Relaxed structures from a DFT study of interstitial Ga near the interface of amorphous SiO2 on amorphous InGaZnO4 (model 2)

They can include metastable forms and reference structures, such as a clean host or a free molecule. Learned potentials proposed many of the starting structures, and made any amorphous part.

A periodic cell (Ga21In20O150Si35Zn20, charge +3), relaxed in r2SCAN:
246
Lattice="11 0 0 0 11 0 0 0 26.7144" pbc="T T T"
Zn 9.692 1.143 0.093
In 10.966 8.958 0.086
O 3.801 9.256 0.148
O 7.386 3.584 0.445
O 5.763 1.536 0.548
Zn 5.366 10.552 0.502
Zn 10.784 3.715 0.645
O 6.715 6.732 0.659
O 6.799 9.349 0.763
O 9.808 10.538 0.966
Zn 2.674 7.572 1.247
Ga 2.516 10.626 1.225
O 9.775 7.875 1.424
Zn 2.261 2.633 1.542
O 3.928 6.194 1.635
O 9.663 2.392 1.715
O 1.494 9.207 1.77
O 9.074 5.268 1.967
O 4.248 0.055 2.065
O 1.107 4.124 2.092
O 1.645 0.956 2.243
Ga 4.967 1.814 2.225
In 8.427 9.231 2.205
Zn 10.708 6.548 2.381
Zn 10.617 0.73 2.527
In 7.99 3.388 2.531
In 5.716 6.599 2.51
O 3.807 3.144 2.593
O 1.514 6.84 2.884
In 2.879 5.184 3.17
O 6.502 1.968 3.365
O 7.446 7.597 3.385
O 9.031 10.799 3.471
O 6.75 5.009 3.569
Ga 1.588 8.576 3.632
O 3.49 8.684 3.643
Ga 8.469 5.945 3.736
O 6.455 10.143 3.72
Ga 4.622 10.093 3.809
In 0.08 3.62 3.859
Ga 7.509 0.547 4.289
O 0.139 1.647 4.308
O 9.105 3.985 4.324
O 4.438 6.269 4.335
Zn 1.943 0.87 4.384
O 10.064 6.616 4.36
O 3.921 0.593 4.634
O 0.938 10.037 4.609
Zn 5.166 2.167 4.952
O 1.61 4.627 4.968
Zn 6.947 8.573 5.111
Zn 10.081 0.101 5.198
Ga 5.701 5.166 5.275
O 4.388 3.801 5.414
Ga 3.651 7.671 5.412
O 1.727 7.764 5.512
O 8.523 1.342 5.603
O 4.97 9.068 5.774
O 8.305 9.584 6.043
O 6.587 6.746 6.076
Ga 2.683 3.654 6.181
In 0.14 6.386 6.178
O 2.324 1.824 6.271
O 6.024 1.126 6.39
In 9.011 3.276 6.402
O 6.932 4.195 6.377
Ga 1.063 9.479 6.473
In 4.256 0.013 6.717
O 10.974 10.989 6.928
O 9.439 5.328 6.982
O 3.941 6.69 6.986
Zn 7.841 0.426 7.308
O 10.91 3.107 7.341
Ga 7.665 5.807 7.295
O 2.655 9.802 7.317
Ga 0.84 1.522 7.427
O 10.812 8.324 7.406
Zn 5.511 7.758 7.471
Zn 6.245 2.774 7.562
Ga 8.987 8.853 7.579
O 2.809 4.146 7.922
O 8.097 2.299 8.127
O 1.016 6.081 8.156
O 8.123 7.403 8.303
Ga 2.941 6.013 8.375
O 4.323 0.626 8.708
O 8.338 10.158 8.741
Zn 0.128 4.427 8.823
Zn 3.31 2.519 8.919
O 5.383 8.854 8.946
O 7.148 5.214 9.02
O 1.627 1.464 9.07
O 5.338 3.066 9.161
Ga 0.613 7.829 9.236
In 3.45 9.7 9.289
O 2.517 7.712 9.528
O 4.184 5.825 9.782
Ga 8.661 6.165 9.793
Ga 8.6 2.687 9.864
Ga 5.632 4.691 9.975
O 0.5 9.593 10.014
Zn 9.786 10.553 10.031
O 9.968 1.489 10.112
O 9.458 4.388 10.13
O 10.245 7.103 10.181
In 6.918 8.923 10.346
In 5.156 1.331 10.604
Ga 0.687 1.955 10.552
O 0.978 3.819 10.759
O 3.536 2.591 10.897
O 7.347 2.141 11.114
O 7.807 7.096 11.147
Ga 3.665 7.056 11.17
O 3.446 10.589 11.151
O 6.054 10.611 11.328
O 8.678 9.715 11.488
Ga 2.645 3.914 11.693
O 5.875 4.732 11.782
O 5.269 7.886 11.838
In 1.501 10.1 11.795
Zn 10.503 4.641 11.933
O 0.87 1.094 12.135
O 2.962 5.662 12.238
In 9.6 7.937 12.242
O 2.654 8.238 12.271
In 7.588 0.366 12.467
Zn 6.935 3.381 12.693
O 10.742 6.301 12.784
In 6.656 6.404 12.794
In 4.314 9.597 12.868
Zn 1.413 7.027 13.206
O 0.256 9.039 13.315
O 6.112 1.829 13.432
O 2.472 3.432 13.449
O 8.082 4.755 13.495
O 10.314 3.465 13.595
O 8.995 0.755 13.809
O 8.116 7.596 13.803
O 2.405 10.433 13.837
In 0.886 2.081 13.954
O 5.614 10.474 14.183
In 3.418 5.044 14.3
O 5.224 6.212 14.388
Si 1.085 9.82 14.521
Si 9.161 4.125 14.569
Si 5.582 0.998 14.743
O 0.134 0.059 15
Si 9.486 0.002 15.124
O 2.119 6.486 15.071
O 4.115 1.519 15.195
Si 8.117 8.127 15.338
O 8.886 9.53 15.283
O 8.272 3.06 15.406
O 3.971 8.232 15.561
O 9.856 5.054 15.715
Si 5.248 7.231 15.69
O 1.62 2.437 15.782
O 6.552 8.138 15.775
O 1.366 8.876 15.787
O 6.576 1.193 16.016
Si 2.48 7.744 16.055
Si 3.152 2.372 16.16
O 3.855 3.953 16.164
O 9.164 0.814 16.467
Si 7.966 1.889 16.477
O 8.856 7.271 16.465
O 5.026 6.221 16.931
Si 9.409 5.88 17.048
Si 4.645 4.731 17.419
O 2.56 7.473 17.625
O 3.214 1.872 17.68
O 5.95 3.913 17.796
O 8.26 5.101 17.872
O 7.99 2.447 17.986
O 10.572 6.237 18.113
O 0.77 0.762 18.436
Si 7.422 3.867 18.474
O 3.671 4.781 18.675
Si 2.061 1.729 18.802
O 1.457 3.173 19.207
Si 2.616 7.878 19.193
O 9.869 9.792 19.294
O 3.015 9.421 19.436
Si 10.883 0.043 19.596
Si 10.868 6.547 19.685
O 1.183 7.472 19.798
O 2.904 1.036 20.012
O 3.724 7.019 19.984
O 7.38 3.911 20.079
Si 3.801 5.425 20.163
O 9.996 1.122 20.445
O 0.076 5.107 20.426
O 9.725 7.427 20.445
Si 2.573 10.54 20.528
Si 1.248 3.995 20.58
Si 9.334 8.986 20.636
O 0.98 10.443 20.641
O 5.198 5.119 20.846
O 2.595 4.788 21.015
O 7.746 9.067 21.005
Si 6.572 4.487 21.348
O 0.993 2.855 21.7
Si 9.511 0.565 21.894
O 9.876 9.935 21.912
O 3.188 10.333 21.995
O 7.893 0.549 22.057
O 7.421 5.63 22.088
O 5.711 9.987 22.28
Si 7.306 10.027 22.257
O 6.223 3.305 22.393
Si 4.433 10.697 22.923
O 4.708 1.269 23.076
O 10.21 1.468 23.053
Si 0.591 2.325 23.143
O 9.605 4.89 23.354
Si 8.291 5.857 23.414
O 8.967 7.341 23.395
Si 5.354 2.649 23.547
O 7.81 9.618 23.764
O 1.635 1.368 23.978
O 0.643 3.613 24.13
O 4.089 3.571 24.057
O 0.806 6.224 24.204
Si 10.807 4.95 24.401
Si 8.923 8.616 24.38
O 4.153 10.137 24.428
O 3.078 7.688 24.69
O 7.483 5.524 24.764
O 6.326 2.427 24.864
O 10.3 9.244 24.89
Si 1.978 6.626 25.235
Si 4.086 8.792 25.3
O 5.588 8.168 25.377
Si 3.568 3.893 25.543
Si 1.564 1.468 25.587
O 2.721 5.236 25.68
O 8.239 7.994 25.773
O 10.268 4.95 25.974
O 0.171 2.082 26.181
O 2.669 2.611 26.183
O 1.862 0.05 26.273
Si 6.133 2.9 26.387
Si 6.779 8.064 26.443
O 4.864 3.905 26.521
In 8.316 5.538 26.63
O 1.332 7.299 26.558

A periodic cell (Ga21In20O150Si35Zn20, charge +3), relaxed in r2SCAN:
246
Lattice="11 0 0 0 11 0 0 0 26.7144" pbc="T T T"
O 1.404 6.98 0.043
In 0.118 9.021 -0.002
Zn 8.975 0.997 0.144
O 6.977 1.286 0.148
O 3.744 9.164 0.249
Zn 10.574 3.357 0.514
O 7.278 3.816 0.452
O 6.749 6.796 0.638
O 6.922 9.35 0.849
Zn 5.837 10.864 0.785
O 9.811 10.464 0.933
Ga 2.612 10.58 1.133
O 9.957 7.7 1.211
Zn 2.832 7.637 1.314
Zn 2.146 2.647 1.46
Zn 0.127 6.203 1.594
O 4.287 0.409 1.677
O 9.444 2.271 1.747
O 4.027 6.183 1.665
O 1.523 9.184 1.78
O 0.879 4.128 1.886
O 9.112 5.28 1.977
In 8.678 9.049 2.121
O 1.647 0.903 2.154
Zn 10.613 0.684 2.358
In 7.924 3.494 2.493
In 5.822 6.613 2.499
O 3.531 3.211 2.675
Ga 4.549 1.753 2.939
O 1.499 6.745 2.908
In 2.954 5.214 3.2
O 6.443 2.007 3.35
O 7.56 7.613 3.349
O 9.092 10.676 3.444
O 6.823 5.061 3.614
Ga 1.517 8.49 3.602
O 3.449 8.703 3.643
O 6.427 10.154 3.641
Ga 8.694 6.006 3.701
In 0.122 3.608 3.772
Ga 7.564 0.522 4.032
Ga 4.685 9.945 4.091
Zn 1.864 0.757 4.215
O 0.114 1.626 4.226
O 9.196 4.074 4.343
O 4.483 6.331 4.344
O 3.931 0.632 4.387
O 9.976 6.89 4.615
O 0.913 9.988 4.577
O 1.687 4.55 4.899
Zn 7.121 8.551 5.054
Zn 10.049 0.118 5.156
Zn 6.086 2.573 5.246
O 4.529 3.759 5.287
Ga 5.727 5.256 5.27
Ga 3.64 7.675 5.422
O 8.373 1.397 5.46
O 1.744 7.759 5.543
O 5.022 9.043 5.735
Ga 2.829 3.624 6.061
O 6.654 6.748 6.095
O 8.313 9.642 6.087
O 2.381 1.791 6.216
In 0.131 6.417 6.229
In 9.082 3.267 6.367
O 6.942 4.117 6.357
Ga 1.088 9.496 6.436
O 5.972 1.2 6.581
In 4.044 0.447 6.695
O 10.981 0.024 6.865
O 4.004 6.727 6.994
O 9.471 5.272 7.123
Zn 7.755 0.389 7.241
O 2.712 9.908 7.212
O 10.976 3.125 7.275
Ga 7.717 5.826 7.311
Ga 0.858 1.534 7.397
Zn 5.568 7.838 7.43
O 10.863 8.373 7.45
Ga 9.036 8.891 7.603
Zn 6.339 2.814 7.831
O 2.959 4.154 7.796
O 8.188 2.289 8.111
O 1.061 6.071 8.158
Ga 2.973 6.008 8.331
O 8.175 7.423 8.301
O 8.35 10.19 8.747
O 4.293 0.7 8.751
Zn 0.052 4.469 8.772
O 1.66 1.517 9.024
Zn 3.316 2.626 8.952
O 7.125 5.244 9.008
O 5.423 8.859 8.953
In 3.511 9.741 9.213
O 5.334 3.089 9.343
Ga 0.648 7.88 9.253
O 2.55 7.781 9.483
O 4.136 5.819 9.799
Ga 8.681 6.206 9.796
Ga 8.669 2.694 9.872
Ga 5.637 4.767 10.031
O 0.524 9.644 10.011
Zn 9.809 10.597 10.024
O 10.051 1.52 10.072
O 9.458 4.43 10.118
O 10.277 7.136 10.184
In 6.954 8.976 10.339
Ga 0.763 1.999 10.54
In 5.016 1.312 10.725
O 0.968 3.874 10.744
O 3.4 2.591 10.93
O 7.45 2.202 11.15
O 7.815 7.13 11.144
O 3.481 10.595 11.133
Ga 3.655 7.106 11.15
O 6.087 10.655 11.322
O 8.707 9.753 11.482
Ga 2.608 3.994 11.709
O 5.861 4.786 11.829
O 5.264 7.91 11.836
In 1.52 10.139 11.786
Zn 10.503 4.682 11.924
O 0.888 1.129 12.127
O 2.959 5.726 12.249
In 9.609 7.976 12.252
O 2.64 8.277 12.25
In 7.625 0.43 12.431
Zn 6.954 3.416 12.689
O 10.739 6.334 12.791
In 6.662 6.456 12.814
In 4.309 9.591 12.883
Zn 1.408 7.069 13.216
O 0.266 9.071 13.317
O 6.056 1.855 13.37
O 2.448 3.504 13.462
O 8.084 4.808 13.49
O 10.305 3.499 13.574
O 9 0.775 13.807
O 8.118 7.646 13.811
O 2.413 10.463 13.826
In 0.877 2.124 13.944
O 5.572 10.506 14.188
In 3.425 5.101 14.309
O 5.23 6.265 14.408
Si 1.093 9.86 14.519
Si 9.157 4.157 14.556
Si 5.549 1.039 14.71
O 0.141 0.099 14.992
Si 9.493 0.029 15.125
O 2.122 6.546 15.069
O 4.098 1.588 15.183
O 8.912 9.553 15.303
O 8.254 3.082 15.361
Si 8.133 8.155 15.356
O 3.98 8.278 15.586
O 9.852 5.058 15.721
Si 5.255 7.274 15.719
O 1.592 2.473 15.776
O 6.569 8.168 15.802
O 1.378 8.932 15.795
O 6.566 1.227 15.963
Si 2.483 7.793 16.069
Si 3.124 2.423 16.157
O 3.812 4.011 16.171
Si 7.951 1.918 16.441
O 9.156 0.851 16.454
O 8.881 7.286 16.466
O 5.018 6.259 16.952
Si 9.395 5.88 17.054
Si 4.614 4.77 17.432
O 2.545 7.502 17.634
O 3.181 1.926 17.676
O 5.908 3.922 17.775
O 8.207 5.125 17.847
O 7.963 2.473 17.947
O 10.553 6.187 18.136
O 0.758 0.775 18.432
Si 7.381 3.881 18.449
O 3.649 4.824 18.694
Si 2.038 1.754 18.806
Si 2.568 7.912 19.204
O 1.427 3.179 19.261
O 9.88 9.767 19.27
O 2.964 9.456 19.439
Si 10.859 0.049 19.584
Si 10.848 6.54 19.7
O 1.124 7.518 19.784
O 2.907 1.069 19.996
O 3.648 7.051 20.023
O 7.339 3.891 20.05
Si 3.793 5.462 20.186
O 9.906 1.121 20.371
O 9.68 7.408 20.431
O 0.109 5.131 20.479
Si 2.557 10.587 20.533
Si 1.257 3.994 20.645
Si 9.295 8.972 20.603
O 0.959 10.523 20.669
O 5.242 5.254 20.804
O 7.704 9.022 20.98
O 2.635 4.753 21.056
Si 6.525 4.454 21.322
Si 9.381 0.569 21.808
O 0.971 2.872 21.783
O 9.816 9.957 21.853
O 7.761 0.503 21.954
O 3.21 10.397 21.976
O 7.465 5.458 22.139
O 5.975 3.232 22.225
Si 7.261 9.962 22.25
O 5.676 9.784 22.392
O 10.029 1.503 22.963
Si 4.416 10.565 23.003
Si 0.464 2.232 23.154
O 4.885 1.075 23.298
O 8.93 7.357 23.318
O 9.728 4.954 23.384
Si 8.353 5.837 23.416
Si 5.378 2.576 23.54
O 7.887 9.663 23.741
O 1.387 1.145 23.974
O 4.039 3.334 24.137
O 0.529 3.414 24.266
Si 8.965 8.609 24.333
O 1.04 5.968 24.364
O 3.908 9.947 24.418
Si 10.868 4.853 24.487
O 6.522 2.679 24.707
O 7.576 5.554 24.785
O 10.395 9.135 24.809
O 3.236 7.396 24.977
O 5.649 8.325 25.41
Si 4.076 8.711 25.419
Si 2.159 6.297 25.48
Si 1.232 1.195 25.585
Si 3.544 3.445 25.656
O 8.269 8.046 25.743
O 2.887 4.891 25.939
O 10.294 4.878 26.049
O 10.803 1.701 26.187
O 2.389 2.326 26.174
Si 6.402 2.742 26.312
O 1.618 10.769 26.259
Si 6.832 8.149 26.454
O 4.807 3.031 26.631
In 8.383 5.653 26.647

A periodic cell (Ga21In20O150Si35Zn20, net moment 1 μB), relaxed in r2SCAN:
246
Lattice="11 0 0 0 11 0 0 0 26.7144" pbc="T T T"
O 7.621 3.767 0.023
In 8.392 5.809 0.019
In 0.043 9.02 0.078
Zn 9.047 1.167 0.245
O 3.558 8.968 0.184
Zn 10.604 3.556 0.631
O 6.678 6.915 0.764
O 6.844 9.482 0.932
Zn 5.923 0.162 0.966
O 9.785 10.549 0.983
Ga 2.57 10.51 1.128
Zn 2.727 7.449 1.238
O 9.803 7.783 1.294
Ga 5.122 4.267 1.599
Zn 2.2 2.588 1.681
O 4.107 5.988 1.723
O 4.255 0.059 1.771
O 9.447 2.425 1.803
O 1.45 9.174 1.794
O 0.952 4.09 2.041
O 8.976 5.314 2.043
O 1.638 0.86 2.161
Zn 10.76 6.497 2.331
In 8.573 9.226 2.269
In 7.69 3.512 2.428
Zn 10.537 0.754 2.461
O 3.698 3.409 2.582
In 5.781 6.876 2.732
O 1.608 6.833 2.849
O 6.563 1.965 3.336
In 2.83 5.231 3.415
O 7.588 7.723 3.505
Ga 4.573 10.311 3.469
O 8.943 10.839 3.534
Ga 1.642 8.595 3.616
O 3.55 8.796 3.665
In 10.925 3.608 3.794
O 6.743 5.238 3.804
O 6.357 10.2 3.804
Ga 8.514 5.957 3.851
Zn 4.793 2.385 4.001
O 0.136 1.639 4.24
Zn 1.877 0.811 4.277
O 10.169 6.627 4.335
Ga 7.374 0.69 4.407
O 9.023 4.058 4.392
O 4.414 6.392 4.422
O 3.831 0.681 4.468
O 0.906 10.013 4.603
O 1.504 4.599 5.056
Zn 10.053 0.098 5.17
Zn 6.888 8.724 5.169
O 4.355 3.801 5.298
Ga 5.666 5.225 5.396
O 1.772 7.777 5.499
Ga 3.688 7.8 5.506
O 8.598 1.36 5.662
O 5.008 9.071 5.992
In 0.212 6.33 6.149
O 8.337 9.592 6.119
Ga 2.7 3.595 6.161
O 6.613 6.801 6.192
O 6.129 1.018 6.276
O 2.343 1.774 6.3
In 8.972 3.283 6.416
In 4.257 0.126 6.529
O 6.883 4.244 6.496
Ga 1.06 9.48 6.455
O 10.961 10.969 6.931
O 3.959 6.678 7.028
O 9.472 5.324 7.102
O 2.674 9.855 7.241
Zn 7.839 0.387 7.292
Ga 0.842 1.491 7.426
Zn 6.186 2.648 7.406
O 10.881 3.055 7.372
Ga 7.668 5.814 7.374
O 10.858 8.303 7.437
Zn 5.529 7.79 7.532
Ga 9.04 8.843 7.611
O 2.864 4.106 7.896
O 8.063 2.286 8.15
O 1.05 6.064 8.182
Ga 2.963 5.955 8.374
O 8.187 7.419 8.406
O 4.373 0.626 8.611
Zn 10.988 4.481 8.704
O 8.356 10.143 8.8
Zn 3.326 2.485 8.887
O 1.63 1.44 9.087
O 5.399 3.035 9.1
O 7.169 5.253 9.123
O 5.38 8.75 9.104
Ga 0.654 7.81 9.233
In 3.493 9.719 9.179
O 2.561 7.726 9.534
Ga 8.589 2.701 9.847
O 4.156 5.746 9.823
Ga 8.707 6.179 9.845
Ga 5.639 4.639 9.971
O 0.519 9.583 10.014
Zn 9.838 10.571 10.023
O 9.953 1.507 10.182
O 9.483 4.387 10.16
O 10.328 7.071 10.254
In 7.033 8.948 10.313
In 5.207 1.299 10.5
Ga 0.684 1.991 10.54
O 1.02 3.818 10.831
O 3.614 2.603 10.87
O 7.353 2.156 11.134
Ga 3.696 7.079 11.134
O 3.498 10.6 11.077
O 7.877 7.125 11.21
O 6.101 10.606 11.363
O 8.747 9.742 11.53
Ga 2.713 3.919 11.668
In 1.564 10.113 11.747
O 5.86 4.729 11.806
Zn 10.565 4.679 11.921
O 5.29 7.845 11.898
O 0.902 1.094 12.115
O 2.969 5.686 12.243
In 9.654 7.949 12.27
O 2.693 8.267 12.262
In 7.669 0.411 12.436
Zn 6.904 3.376 12.7
In 6.684 6.408 12.793
In 4.403 9.633 12.775
O 10.764 6.297 12.87
Zn 1.465 7.025 13.149
O 0.299 9.063 13.308
O 2.587 3.412 13.441
O 6.175 1.804 13.498
O 8.084 4.739 13.514
O 10.346 3.466 13.609
O 9.025 0.759 13.849
O 2.447 10.48 13.808
In 0.95 2.098 13.903
O 8.155 7.589 13.852
O 5.582 10.444 14.246
In 3.488 5.062 14.257
O 5.298 6.195 14.447
Si 1.143 9.844 14.491
Si 9.175 4.104 14.562
Si 5.612 0.967 14.78
O 0.18 0.055 15.023
O 2.175 6.487 15.047
Si 9.538 0.006 15.149
O 4.164 1.528 15.267
O 8.922 9.541 15.334
O 8.284 3.039 15.408
Si 8.172 8.127 15.374
O 4.035 8.211 15.637
O 9.849 5.023 15.739
Si 5.309 7.213 15.743
O 1.631 2.438 15.757
O 1.443 8.896 15.759
O 6.619 8.111 15.863
Si 2.52 7.736 16.032
O 6.615 1.142 16.061
Si 3.156 2.393 16.164
O 3.847 3.975 16.174
O 9.216 0.821 16.498
Si 7.996 1.874 16.482
O 8.954 7.291 16.499
O 5.088 6.202 16.991
Si 9.38 5.848 17.054
Si 4.62 4.728 17.443
O 2.517 7.427 17.604
O 3.166 1.931 17.705
O 8.131 5.126 17.791
O 5.87 3.846 17.877
O 7.997 2.466 17.984
O 10.501 6.085 18.196
O 0.738 0.773 18.437
Si 7.381 3.868 18.462
O 3.602 4.828 18.667
Si 2.022 1.744 18.823
Si 2.522 7.893 19.149
O 1.416 3.164 19.301
O 2.925 9.441 19.348
O 9.832 9.763 19.278
Si 10.832 0.034 19.577
Si 10.825 6.521 19.727
O 1.069 7.542 19.734
O 2.878 1.028 20.012
O 3.574 7.052 20.022
O 7.411 3.952 20.069
Si 3.786 5.468 20.151
O 9.913 1.121 20.378
O 0.157 5.148 20.544
O 9.662 7.4 20.458
Si 2.529 10.526 20.496
Si 9.276 8.969 20.629
O 0.933 10.462 20.634
Si 1.282 3.983 20.689
O 5.282 5.334 20.669
O 7.689 9.025 21.008
O 2.69 4.714 21.066
Si 6.499 4.496 21.289
Si 9.38 0.576 21.818
O 0.986 2.864 21.817
O 7.755 0.519 21.926
O 9.809 9.965 21.86
O 3.178 10.233 21.921
O 5.813 3.248 22.056
O 7.351 5.466 22.224
Si 7.248 9.987 22.27
O 5.665 9.803 22.388
O 10.026 1.508 22.967
Si 4.352 10.525 22.967
O 4.703 1.088 23.096
Si 0.446 2.264 23.204
Si 5.244 2.562 23.375
O 9.609 5.006 23.422
O 8.833 7.423 23.355
Si 8.249 5.906 23.491
O 7.871 9.74 23.759
O 1.383 1.219 24.036
O 3.953 3.344 24.029
O 0.981 6.002 24.233
O 0.451 3.483 24.252
Si 8.899 8.659 24.405
O 3.894 9.961 24.408
O 6.444 2.605 24.47
Si 10.79 4.922 24.496
O 3.261 7.379 24.751
O 7.482 5.71 24.866
O 10.347 9.14 24.858
Si 2.106 6.389 25.328
Si 4.03 8.675 25.381
O 5.621 8.374 25.451
Si 3.506 3.53 25.557
Si 1.267 1.276 25.666
O 2.854 4.975 25.818
O 8.19 8.156 25.816
O 10.276 4.991 26.048
Si 6.551 2.803 26.061
O 2.493 2.374 26.19
O 10.878 1.852 26.268
O 1.623 10.819 26.259
O 4.929 3.31 26.45
O 1.383 7.114 26.57
Si 6.758 8.262 26.567
O 6.983 1.347 26.697

A periodic cell (Ga21In20O150Si35Zn20, net moment 1 μB), relaxed in r2SCAN:
246
Lattice="11 0 0 0 11 0 0 0 26.7144" pbc="T T T"
In 0.13 8.938 0.041
Zn 9.011 1.005 0.154
O 3.593 8.96 0.179
Zn 10.452 3.447 0.591
O 6.733 6.909 0.739
O 6.92 9.457 0.946
O 9.834 10.438 0.914
Zn 5.931 0.108 0.966
Ga 2.586 10.533 1.12
Zn 2.85 7.437 1.257
O 9.945 7.633 1.266
O 9.335 2.253 1.698
Zn 2.074 2.713 1.652
Ga 5.084 4.156 1.659
O 4.271 0.025 1.783
O 4.234 6.001 1.75
O 1.482 9.193 1.793
O 0.721 4.184 1.981
O 8.889 5.195 1.963
O 1.631 0.919 2.095
Zn 10.993 6.24 2.092
In 8.723 9.087 2.2
Zn 10.582 0.767 2.365
In 7.648 3.425 2.35
O 3.556 3.5 2.525
In 5.888 6.883 2.715
O 1.739 6.835 2.847
O 6.598 1.841 3.296
In 2.985 5.283 3.51
O 7.735 7.671 3.508
Ga 4.601 10.339 3.495
O 9.114 10.72 3.478
Ga 1.667 8.61 3.597
Ga 8.576 5.853 3.747
O 3.557 8.845 3.722
O 6.755 5.242 3.803
O 6.394 10.128 3.808
In 10.957 3.764 3.899
Ga 7.571 0.55 4.171
Zn 1.923 0.875 4.19
O 0.187 1.739 4.186
O 10.339 6.242 4.206
O 8.948 3.92 4.322
O 3.844 0.688 4.493
Zn 5.157 2.236 4.537
O 4.502 6.499 4.454
O 0.948 10.061 4.587
Zn 10.173 0.229 5.125
O 1.589 4.637 5.098
O 4.373 3.884 5.234
Zn 6.891 8.675 5.172
Ga 5.712 5.291 5.394
O 1.759 7.81 5.489
Ga 3.694 7.876 5.526
O 8.534 1.284 5.594
O 5.017 9.131 6.05
In 0.253 6.344 6.125
Ga 2.76 3.61 6.179
O 6.627 6.841 6.223
O 8.255 9.606 6.158
O 5.925 1.276 6.278
O 2.379 1.799 6.335
In 8.899 3.248 6.35
Ga 1.051 9.507 6.441
O 6.877 4.277 6.52
In 4.183 0.154 6.585
O 10.964 0.006 6.914
O 9.471 5.323 7.047
O 3.934 6.729 7.038
Zn 7.773 0.386 7.221
O 10.839 3.059 7.279
O 2.645 9.849 7.28
Ga 0.843 1.528 7.421
Ga 7.688 5.838 7.39
O 10.841 8.324 7.42
Zn 6.16 2.74 7.529
Zn 5.517 7.815 7.557
Ga 9.025 8.87 7.622
O 2.937 4.129 7.907
O 8.049 2.267 8.122
O 1.038 6.061 8.164
Ga 2.959 5.98 8.39
O 8.211 7.423 8.422
Zn 10.864 4.52 8.581
O 4.358 0.621 8.671
O 8.329 10.167 8.803
Zn 3.319 2.505 8.931
O 1.608 1.496 9.086
O 7.165 5.267 9.137
O 5.393 3.05 9.217
Ga 0.639 7.82 9.229
O 5.366 8.73 9.155
In 3.483 9.706 9.215
O 2.538 7.717 9.543
Ga 8.584 2.694 9.829
O 4.159 5.774 9.842
Ga 8.701 6.195 9.873
Ga 5.642 4.681 10.02
O 0.52 9.598 10.005
Zn 9.836 10.583 10.007
O 9.483 4.391 10.122
O 9.956 1.515 10.158
O 10.327 7.081 10.269
In 7.038 8.975 10.325
In 5.168 1.286 10.568
Ga 0.676 2.01 10.562
O 3.559 2.567 10.917
O 1.013 3.815 10.903
O 7.375 2.169 11.146
O 3.492 10.59 11.114
Ga 3.688 7.08 11.162
O 7.865 7.142 11.229
O 6.104 10.608 11.396
O 8.76 9.756 11.529
Ga 2.701 3.911 11.714
In 1.545 10.113 11.761
O 5.851 4.744 11.85
Zn 10.563 4.692 11.918
O 5.269 7.842 11.949
O 0.878 1.089 12.13
O 2.967 5.682 12.268
In 9.648 7.963 12.289
O 2.665 8.262 12.268
In 7.689 0.428 12.435
Zn 6.916 3.381 12.711
In 6.683 6.424 12.825
In 4.383 9.622 12.818
O 10.742 6.302 12.885
Zn 1.452 7.01 13.159
O 0.287 9.07 13.324
O 6.174 1.8 13.493
O 2.596 3.41 13.487
O 8.091 4.754 13.515
O 10.346 3.47 13.615
O 2.445 10.47 13.824
O 9.035 0.761 13.858
In 0.944 2.102 13.917
O 8.149 7.61 13.872
In 3.503 5.068 14.277
O 5.569 10.444 14.273
O 5.31 6.194 14.483
Si 1.138 9.841 14.508
Si 9.178 4.113 14.565
Si 5.612 0.971 14.784
O 0.184 0.054 15.042
O 2.172 6.486 15.047
Si 9.543 0.012 15.163
O 4.169 1.546 15.268
O 8.277 3.049 15.403
Si 8.17 8.139 15.397
O 8.916 9.554 15.361
O 9.85 5.027 15.745
O 4.031 8.209 15.651
O 1.625 2.423 15.777
Si 5.31 7.218 15.773
O 1.437 8.89 15.773
O 6.619 8.117 15.895
Si 2.514 7.728 16.038
O 6.62 1.148 16.06
Si 3.154 2.396 16.171
O 3.833 3.985 16.19
O 9.224 0.839 16.504
Si 7.998 1.883 16.48
O 8.962 7.298 16.51
O 5.08 6.21 17.021
Si 9.38 5.85 17.06
Si 4.615 4.729 17.456
O 2.508 7.398 17.605
O 3.182 1.927 17.71
O 8.124 5.135 17.791
O 5.869 3.842 17.864
O 8.002 2.474 17.98
O 10.505 6.074 18.2
O 0.754 0.768 18.439
Si 7.377 3.871 18.455
O 3.607 4.82 18.688
Si 2.039 1.737 18.829
Si 2.518 7.883 19.144
O 1.437 3.159 19.305
O 2.916 9.436 19.313
O 9.848 9.754 19.272
Si 10.846 0.028 19.575
Si 10.829 6.51 19.73
O 1.07 7.534 19.739
O 2.896 1.013 20.015
O 3.575 7.056 20.025
O 7.399 3.939 20.059
Si 3.791 5.474 20.166
O 9.921 1.115 20.369
O 0.164 5.138 20.545
O 9.666 7.391 20.456
Si 2.541 10.507 20.481
Si 9.288 8.962 20.623
O 0.946 10.458 20.635
Si 1.295 3.978 20.692
O 5.29 5.354 20.679
O 7.703 9.02 21.007
O 2.695 4.719 21.081
Si 6.496 4.487 21.281
Si 9.388 0.572 21.81
O 0.998 2.851 21.811
O 7.764 0.512 21.923
O 9.823 9.962 21.85
O 3.207 10.166 21.888
O 5.785 3.245 22.033
O 7.383 5.439 22.2
Si 7.275 9.976 22.279
O 5.696 9.777 22.416
Si 4.36 10.49 22.949
O 4.673 1.064 23.035
O 10.031 1.505 22.959
Si 0.458 2.246 23.195
Si 5.218 2.532 23.338
O 8.843 7.417 23.322
O 9.645 5.01 23.414
Si 8.274 5.896 23.462
O 7.926 9.741 23.76
O 1.391 1.187 24.011
O 3.934 3.302 24.016
O 0.47 3.461 24.248
O 1.018 5.979 24.27
O 6.425 2.549 24.422
Si 8.949 8.639 24.385
O 3.898 9.932 24.392
Si 10.816 4.901 24.498
O 7.482 5.705 24.822
O 3.309 7.345 24.771
O 10.415 9.076 24.823
Si 2.163 6.346 25.351
O 5.666 8.398 25.449
Si 4.066 8.661 25.378
Si 1.263 1.234 25.642
Si 3.51 3.475 25.554
O 2.905 4.938 25.835
O 8.245 8.149 25.803
Si 6.529 2.723 26.016
O 10.273 4.95 26.039
O 10.848 1.77 26.219
O 2.455 2.356 26.175
O 1.655 10.784 26.233
O 4.923 3.217 26.436
O 6.963 1.257 26.623
O 1.461 7.057 26.618
Si 6.814 8.262 26.553
O 7.598 3.699 26.666
In 8.367 5.735 26.683
